Calculated properties

We ran HSE06-D3(BJ)//r²SCAN+rVV10 on the etch step (*N)2(*NH)Si(OH) + H2O(g) + H2O(g) → (*N)2Si(OH)2···*NH2 + H2O(g) (H2O adding across the Si-N back bond (to *NH), with a second H2O as the proton's relay) on a-Si<sub>3</sub>N<sub>4</sub> surface model with 4.3 NH<sub>2</sub> sites and 4.3 NH sites per nm² (at the Si initially bonded to O (1.64 Å) and three N (1.71, 1.79 and 1.86 Å), 1.16 nm² cell) (remark: one patch of a glass that a learned potential made; one site of one small amorphous model; the surface is metastable, as it has a lower form) and found that its calculated pre-reaction bandgap of the thin slab with surface states is 4.48 eV, its position of the slab's highest filled level prior to reaction, with the vacuum level set to zero is -5.35 eV and its lowest unoccupied level of the slab relative to the vacuum level before reaction is -0.87 eV.